Simulation summary

α-cristobalite SiO2(101) with 4.9 Q3 silanols per nm², etch step (*NH)3SiF + H2O(g) → (*NH)2SiF(OH) + *NH2 (H2O breaking the Si-N back bond; NH in place of three of the site's O neighbours), 1.63 nm² cell by ωB97M-V//r²SCAN+rVV10 with a CCSD(T) cluster correction (remark: r2SCAN+rVV10 missed its lab check on barriers) => activation barrier (from the adsorbed state) 1.66 eV, transition-state energy (relative to the separated reactants) 1.00 eV, reverse barrier 1.01 eV
clean surface of InGaZnO4 in the amorphous phase, Xe atom (bonded to Zn of the surface) of reacted XeF2 (split into Xe (on Zn) and 2 × F (on Ga)), coverage 0.86 per nm² by HSE06 ΔSCF on r²SCAN+rVV10 geometries (remark: not checked against measurements; one small patch, and a learned potential made the glass; other products may be lower) => core-level Xe 3d5/2 binding-energy shift (relative to Xe bonded to 2 F in gaseous XeF2) -3.11 eV
rock-salt MgO with 4 Be for Mg in 16 formula units, one quasi-random cell, (111) film clamped to the lattice of NbN, space group P1, pseudocubic axes a ≤ b ≤ c by DFT (LDA) (remark: not checked against measurements; the rock-salt cell is probably only metastable; the rock-salt cell is far from its ideal form; for one orientation of the dopants; includes local shifts around the defects) => mean polar displacement of Mg along a 0.098 Å, mean polar displacement of Mg along b 0.092 Å, mean polar displacement of Mg along c 0.129 Å, ionic polarization from formal charges 26.8 μC/cm²
atomic Cl adsorbed on bare θ-TaN(0001), ending in Ta, coverage 1.12 per nm² by r²SCAN+rVV10 (remark: this method missed its lab check; the surface is metastable, as it has a lower form) => adsorption energy (negative if bound) -5.33 eV, adsorption energy (against half a free Cl2 molecule) -4.02 eV
baddeleyite-type hafnia, substitutional Al impurity at the Hf site complexed with a substitutional N impurity at the O site, charge -1, spin 1/2, on the O site with 3 Hf at a mean 2.08 Å, about C1 symmetry by DFT-HSE06 (remark: this charge is never the stable one) => net spin on all the Al atoms 0.00 electrons, net spin on all the Hf atoms 0.00 electrons, net spin on all the N atoms 0.88 electrons, net spin on all the O atoms 0.13 electrons
zirconium (P63/mmc), interstitial Ag diffusion by DFT-r2SCAN (remark: this method missed its lab check) => energy of the highest saddle above the substitutional guest 2.45 eV
the reaction CF3C(O)2CHC(CF3)O* → CHC(CF3)O* + CF3C(O)O* on Cu(111) by r²SCAN+rVV10//rev-vdW-DF2 (remark: the same calculation in rev-vdW-DF2 missed its lab check) => activation barrier from the adsorbed reactant 0.72 eV
the reaction WCl6* + SiH3* → WCl5* + SiH3Cl* on W(110) by harmonic transition-state theory on r²SCAN+rVV10//rev-vdW-DF2 (remark: the same calculation in rev-vdW-DF2 missed its lab check on barriers; close to its periodic image, so may depend on the cell's size; only an estimate, as no saddle converged; further bonds break past the saddle) => log10 of the forward rate constant in s⁻¹ (200 °C, per site at unit coverages) 9.3, log10 of the forward rate constant in s⁻¹ (300 °C, per site at unit coverages) 9.9, log10 of the forward rate constant in s⁻¹ (400 °C, per site at unit coverages) 10.3, log10 of the backward rate constant in s⁻¹ (300 °C, per site at unit coverages) -18.2
titanium nitride (Fm-3m), step edge parallel to [011] between (100) terraces, unreconstructed, one layer high, from the vicinal (7 -1 1) surface with terraces 10.4 Å wide, lowest-energy edge termination in PBEsol at midway chemical potentials, whose least coordinated atom is N with 3 neighbours, with 0.5 more N atoms per period than the crystal and its terraces would have, for the N atom with 3 neighbours within 2.53 Å by DFT-PBEsol => outward displacement from the bulk site (normal to the vicinal surface) -0.12 Å, mean change in its bond lengths from the bulk -8.4 %
bixbyite indium(III) oxide (Ia-3), In vacancy defect, on the In site with 6 O neighbours at a mean 2.19 Å, net spin 1 μB at charge 0 and 0 μB at charge -1 by DFT-r2SCAN (remark: one charge is never the lowest (negative U); this method missed its lab check) => transition level above valence band (0/-1) 1.31 eV, transition level below conduction band (0/-1) 0.35 eV
hydroxylated α-Al2O3(0001), with 15.3 bridging OH per nm², band of the O-H stretch of hydrogen-bonded OH bonded to two Al (the lower in wavenumber of 2 such; one mode per cell) at the reacting site after the step O-H* + Hf(OMe)4 → O-Hf(OMe)3* + MeOH, 1.4 nm² cell by r²SCAN+rVV10 (remark: not checked against measurements; the product may have lower forms) => infrared intensity (per cell, field normal to the surface) 280 km/mol
polar orthorhombic Hf0.5Zr0.5O2 (space group 29) with cation-site Ca at 3.12% and compensating O vacancies on 1.56% of the O sublattice, stress-free, one quasi-random Zr16Hf15CaO63 cell by r²SCAN+rVV10 => effective coordination number of Ca 5.9, mean bond length of Ca 2.298 Å, effective coordination number of Hf 6.7, mean bond length of Hf 2.129 Å, effective coordination number of Zr 6.6, mean bond length of Zr 2.143 Å
Cu2SnTe3 (Imm2), r2SCAN structure, axes a < c < b by DFT-r2SCAN (remark: without dispersion, so weakly bound layers or chains may lie too far apart; its Fermi surface is small, so slight doping could change this greatly; it has a gap, or nearly one, in some functional, so may be no metal) => ballistic conductance per area (across the (111) plane) 0.0354 ×10¹⁵ S/m²
amorphous phase of Si3N4, reaction Si-N + NH3 → Si-NH2 + H-N of one molecule with one Si-N bond, at one 1.8 Å bond picked for a low transition state, with the attacked Si bonded to 4 N, and the leaving N to 3 Si at angles of 114° and 115° to the bond, in the product by r²SCAN+rVV10 (remark: a learned potential made the glass; other bonds change too; the attacked bond doesn't fully break) => distance from the attacked Si to the leaving N 2.01 Å, distance from the attacked Si to the molecule's N 1.89 Å, distance from the molecule's N to the transferred H 3.54 Å, distance from the leaving N to the transferred H 1.03 Å
(110) face of germanium capped with hydrogen atoms, reaction SiH2Cl2(g) + H* → SiHCl2* + H2(g) (exchange with a surface group; the two bonds swap partners) at a surface Ge atom, 1.36 nm² cell by transition-state theory on r²SCAN+rVV10 (remark: not checked against measurements) => log10 of the rate of crossing the barrier in s⁻¹ (from the gas at 1 Torr, per free site, 300 °C) -15.2, log10 of the rate of crossing the barrier in s⁻¹ (from the gas at 1 Torr, per free site, 400 °C) -12.7, log10 of the rate of crossing the barrier in s⁻¹ (from the gas at 1 Torr, per free site, 500 °C) -10.8, log10 of the rate constant of crossing the barrier in s⁻¹ (from the adsorbed state, 300 °C) -6.1, log10 of the rate constant of crossing the barrier in s⁻¹ (from the adsorbed state, 400 °C) -3.4, log10 of the rate constant of crossing the barrier in s⁻¹ (from the adsorbed state, 500 °C) -1.4
amorphous In-Zn-O with In:Zn = 1:3, O atom (bonded to 1 In and 3 Zn; 3.32 Å from the defect) at an O vacancy (charge +2; the missing O was bonded to 1 In and 3 Zn; nearest metals In at 2.1 Å, Zn at 2.3 Å, Zn at 2.7 Å, Zn at 3.1 Å and Zn at 3.2 Å) by DFT-r2SCAN (remark: such values missed their lab check; a learned potential made the glass) => quadrupole coupling C_Q of ¹⁷O 2.28 MHz, field-gradient asymmetry η 0.78
bare r-TiO2(110) (r = rutile), reaction Ti(OCH3)4* + 4 H* (on O) → Ti vacancy holding 4 H + Ti(OCH3)4(g) at a top Ti atom (originally bonded to 5 O), 1.15 nm² cell by ωB97M-V//r²SCAN+rVV10 (remark: not checked against measurements; a state may be metastable; sensitive to the slab's thickness) => desorption energy of the etch product 3.34 eV
amorphous In-Zn-O with In:Zn = 1:5, O atom (bonded to 4 Zn; 3.02 Å from the defect) at an O vacancy (charge 0; the missing O was bonded to 1 In and 4 Zn; nearest metals Zn at 1.7 Å, Zn at 1.7 Å, In at 2.3 Å, Zn at 2.3 Å and Zn at 2.4 Å) by LAK on r²SCAN geometries (remark: such values missed their lab check; a learned potential made the glass; it may ionize in a larger cell) => quadrupole coupling C_Q of ¹⁷O 2.97 MHz
clean RuAl(110), surface Al atom (bonded to 6 Ru and 3 Al, and to 2 C and Co of the adsorbate; 0.2 Å below the adsorbate-free surface's top heavy atom) beside intact adsorbed CoCp(CO)2, coverage 1.00 per nm² by RPBE ΔSCF on r²SCAN+rVV10 geometries (remark: its lab check passed, but had no case like this) => core-level Al 2p3/2 binding-energy shift (relative to the substrate's own line) 0.65 eV
Rh(CH2CHCH2)2(CH2CHCH) dissociation into Rh(CH2CHCH2)2 and CH2CHCH on the Si-terminated (011) surface of MnP-type RhSi (lattice axes b < a < c) by rev-vdW-DF2 (remark: the saddle has no imaginary mode on a rigid slab; the barrier may be too low, as DFT didn't follow the whole path) => Rh-C distance in the transition state (breaking bond) 3.07 Å, net Bader charge on the adsorbate in the transition state -1.93 e, zero-point correction to the forward barrier 0.01 eV
fluorinated monoclinic ZrO2(-111), with 18.0 F per nm², reaction Zr* + 4 F* + 4 SiBr4(g) → Zr vacancy + ZrBr4(g) + 4 SiFBr3(g) at a top Zr atom (originally bonded to already come out onto the surface, 6.4 Å from its site, and has 6 F), in a rebuilt form of the surface, 1.33 nm² cell by r²SCAN+rVV10 (remark: this method missed its lab check on which materials etch; the surface has many rebuilt forms, and lower ones may exist; the surface is metastable, as it has a lower form) => overall reaction energy per atom removed 1.03 eV
B2 ScCu (Pm-3m), r2SCAN structure by LAK + Boltzmann transport with a constant relaxation time (remark: the same calculation in r2SCAN missed its lab check on Hall coefficients for a constant mean free path) => ordinary weak-field Hall coefficient at 295 K (negative if electron-like) 0.341 ×10⁻¹⁰ m³/C
molybdenum disilicide (I4/mmm), substitutional Li impurity at the Si site by DFT-r2SCAN (remark: not checked against measurements; may not be converged with the cell's size) => solution energy (against bulk Li and bulk Si) 0.96 eV
cation-codoped polar orthorhombic Hf0.5Zr0.5O2 containing Al (12.5% of cation sites) and Nb (12.5% of cation sites), stress-free, one quasi-random Hf12Zr12Al4Nb4O64 cell by r²SCAN+rVV10 => volume per cation site 32.95 Å³, mean polar displacement of the anions from their fluorite sites 0.213 Å